{"compound": "OH-terminated β-Ga₂O₃(010) with 5.8 terminal and 5.8 bridging hydroxyls per nm²", "system": "C atom (in C8H26HfN4; bonded to 3 H and N; one of 8 alike) of reacted Hf(NMe2)4 (turned into C8H26HfN4 (with H2 from the slab, on O)), at a coverage of 0.73/nm²", "method": "HSE06 ΔSCF on r2SCAN+rVV10 geometries", "remark": "its lab check passed, but had no case like this; other products may be lower", "core-level C 1s binding energy (from the vacuum level of the adsorbate-free surface, calibrated to one measured line) [eV]": 290.88}
{"compound": "H-terminated Si(100)-(2×1) with one H per dimer atom", "system": "reaction Si-H* + Al2Me6 → Si-Al2Me5* + CH4 (ligand exchange on a hydrogen-ended surface), 1.18 nm² supercell", "method": "HSE06-D3(BJ)//r2SCAN+rVV10", "remark": "not checked against measurements", "adsorption energy before reaction (negative if bound) [eV]": -0.64, "reaction energy (from the separated reactants to the separated products) [eV]": -1.07, "reaction energy (from the separated reactants to the adsorbed products, before desorption) [eV]": -1.28, "desorption energy of the gaseous product [eV]": 0.21}
{"compound": "transition state for the protolysis reaction HfCl₄ + (CH₃)₃CNH₂ → Hf((CH₃)₃CNH)Cl₃ + HCl in the gas phase", "system": "singlet-state reaction", "method": "ωB97X-D3(BJ)", "magnitude of the imaginary frequency [cm-1]": 33, "total Hirshfeld charge on the first reactant's atoms [e]": -0.07}
{"compound": "uncovered (111) face of copper", "system": "C atom (in CH3; bonded to 3 H, and to 3 Cu of the surface; one of 2 alike) of the adsorbed product of the step AlMe* → Al* + Me* (earlier: AlMe3 monomer dissociates at its bond to Me, then the fragment gives Me to the face), at a coverage of 1.14/nm²", "method": "RPBE ΔSCF on r2SCAN+rVV10 geometries", "remark": "its lab check passed, but had no case like this; the product may have lower forms", "core-level C 1s binding energy (from the Fermi level, calibrated to one measured line) [eV]": 283.73}
{"compound": "α-quartz silicon(IV) oxide", "space_group": "P3₂21, no. 154", "system": "O-site S complexed with Si-site Sn, spin magnetic moments of 0 and 1 μB in charge states +2 and +1, respectively, metastable in charge state +1", "method": "HSE06", "remark": "it has rearranged away from the named sites; one charge is never the lowest (negative U); such energies were too low in their lab check", "vertical emission energy if radiative (electron capture at charge +2) [eV]": 3.84, "vertical photoionization energy (electron release from charge +1) [eV]": 7.36, "vertical emission energy if radiative (hole capture at charge +1) [eV]": 0.47, "vertical photoionization energy (hole release from charge +2) [eV]": 3.99}
{"compound": "one H atom captured in an O vacancy in a-InGaSnO_x (In:Ga:Sn = 4:1:1)", "system": "average over sites", "method": "HISS", "remark": "a learned potential made the glass; not checked against measurements; in r2SCAN it would probably ionise first at some sites", "lowest single-hop barrier (charge +1, from H on metal to a hydroxyl) [eV]": 1.25, "lowest single-hop barrier (charge +1, H moves among the metals) [eV]": 1.97}
{"compound": "non-crystalline In–Ga–Zn oxide with [In]:[Ga]:[Zn] = 2:1:3", "system": "O atom (bonded to 1 In, 1 Ga and 2 Zn; 2.77 Å from the defect) at interstitial H (charge -1; as H on metal; nearest metals In at 1.9 Å, In at 2.5 Å, In at 2.5 Å, Zn at 2.5 Å and Ga at 2.7 Å)", "method": "r2SCAN", "remark": "such values missed their lab check; a learned potential made the glass; usually not the lowest form at this charge", "quadrupole coupling C_Q of ¹⁷O [MHz]": 3.32, "field-gradient asymmetry η": 0.34}
{"compound": "antiferrodistortive strontium titanium trioxide", "system": "Ti-site Pd, total magnetic moment 0 μB for q = 0 and 1 μB for q = -1", "method": "HSE06 + one-dimensional multiphonon theory", "remark": "the carrier changes its orbital on the way; depends on the cell's size; may include a distortion of the host itself; from an extrapolated curve; such values missed their lab check badly, and real capture can be far faster", "direct multiphonon capture cross-section at 300 K (electron capture at charge 0) [cm²]": 1.4e-16, "direct multiphonon capture cross-section at 150 K (electron capture at charge 0) [cm²]": 2.2e-16, "direct multiphonon capture cross-section at 450 K (electron capture at charge 0) [cm²]": 1e-16, "direct multiphonon capture coefficient at 300 K (electron capture at charge 0) [cm³/s]": 1.6e-09, "activation energy of the capture cross-section near 300 K (electron capture at charge 0) [eV]": -0.02}
{"compound": "otherwise clean GaSb(110)", "system": "reaction Ga(C2H5)2* → GaC2H5* + H* + C2H4(g) (β-hydride elimination; the group's β H atom goes to a surface Ga atom that is three or more bonds from its site) at two bonded surface atoms (Ga-H and Sb-Ga(C2H5)2), 1.58 nm² cell", "method": "transition-state theory on HSE06-D3(BJ)//r2SCAN+rVV10", "remark": "not checked against measurements; the products lie above the transition state", "log10 of the rate constant of crossing the barrier in s⁻¹ (400 °C)": 2.3, "log10 of the rate constant of crossing the barrier in s⁻¹ (550 °C)": 4.3, "log10 of the rate constant of crossing the barrier in s⁻¹ (700 °C)": 5.6}
{"compound": "polar o-HfO₂ with 12.5% of the cations replaced by Gd and 3.12% of the O sites left vacant as compensation", "system": "epitaxial constraint: polar phase (001), biaxial strain -2%, orientation of lowest energy for this phase, 1 SQS, Hf₂₈Gd₄O₆₂", "method": "PBEsol", "remark": "not checked against measurements", "energy relative to the polar Pca21 film [meV per formula unit]": -23.4}
{"compound": "aqueous reduction reaction [SbOF₃(OH)₂]²⁻ + 2 H⁺ + 2 e⁻ ⟶ [SbF₃(OH)₂]²⁻ + H₂O", "method": "ωB97M-V/SMD//B3LYP-D4 with no outer waters", "remark": "this method missed its lab check; the method's mean absolute error on like measurements is 0.49 V", "standard reduction potential vs SHE [V]": 0.51}
{"compound": "hydroxylated anatase TiO2(001), with 4.7 terminal OH per nm²", "system": "O atom (in C2H3O2; bonded to C, and to Ti of the surface) of the adsorbed product of the step OH* + AcOH → OAc* + H2O, coverage 0.78 per nm²", "method": "r2SCAN ΔSCF on r2SCAN+rVV10 geometries", "remark": "not checked against measurements; the real surface's full reconstruction is left out; the product may have lower forms", "core-level O 1s binding-energy shift (relative to O bonded to C in gaseous AcOH) [eV]": -0.79, "initial-state part of the O 1s shift (relative to O bonded to C in gaseous AcOH) [eV]": 1.55, "final-state (screening) part of the O 1s shift (relative to O bonded to C in gaseous AcOH) [eV]": -2.34}